Task: estimate the r²SCAN result for Rb$_2$Zn$_2$ThSeS$_4$ (space group Cmcm, no. 63).
Answer: theoretical density 4.41 g/cc, ΔE vs. competing phases 35 meV atom⁻¹ and cohesive energy E$_c$ 3.98 eV per atom

Task: estimate the r2SCAN+rVV10 result for GeS (space group Pmn2$_1$, no. 31).
Answer: theoretical density 3.71 g/cc, ΔE vs. competing phases 67 meV atom⁻¹ and cohesive energy E$_c$ 3.80 eV per atom
In the lab, GeS (Pnma) shows a cohesive energy of 3.71 eV per atom (heats of formation). In the lab, GeS (amorphous) shows a density of 3.31 g/cm³ (red-brown form, specific gravity).

Task: estimate the r2SCAN+rVV10 result for beta-TeO$_2$ (space group Pbca, no. 61).
Answer: theoretical density 5.80 g/cc, ΔE vs. competing phases 7 meV atom⁻¹ and cohesive energy E$_c$ 3.85 eV per atom
In experiments on it, the density is 5.91 g/cm³ (orthorhombic, 273 K). In experiments on TeO2 (P41212), the cohesive energy is 241.8 kcal/mol, or 3.495 eV per atom.

Q: What does r²SCAN give for Tl2In3Re5O20 (space group C2/c)?
A: The theoretical density is 6.21 g/cc, the ΔE vs. competing phases is 116 meV atom⁻¹ and the cohesive energy E$_c$ is 5.14 eV per atom.